{"formula": "monoclinic Ba2CdC3N6", "sg": "C2/m, monoclinic", "xc": "DFT (PBEsol)", "remark": "doubtful: the cell and its end members may not have kept one structure", "mixing enthalpy with respect to R-3m CdCN2 and R-3m BaCN2 [meV per atom]": 20.40}